Computed values

r2SCAN+D3(BJ) predicts that InAl2N3 (Imm2) has an average volume per atom of 11.8 Å^3/atom.